{"compound": "(1 0 0)-oriented ScSeS surface", "space_group": "P21", "system": "slab thickness = 3.7 Å", "method": "WC", "remark": "doubtful: the cell's symmetry or starting geometry may have kept it from a lower structure", "work function φ [eV]": 4.52}
{"compound": "CaAu2", "space_group": "Imma", "system": "neutral H interstitial, 24-atom cell, Ca-rich", "method": "vdW-DF-cx", "remark": "doubtful: it includes the strain energy of another functional's geometry", "ΔEf [eV]": 0.15}
{"compound": "Li3HTeO4", "space_group": "P21/m", "system": "neutral missing tellurium atom (v_{Te}), 36-atom host supercell, chemical potentials taken from the elemental phases", "method": "mBEEF", "remark": "doubtful: it includes the strain energy of another functional's geometry", "ΔEf [eV]": 7.30}
{"compound": "FeB-type titanium monosilicide", "system": "silicon-site magnesium (Mg_{Si}), dopant: Mg, 25%", "method": "r2SCAN", "N(E) within ~0.4 eV of EF [states/eV per atom]": 0.635}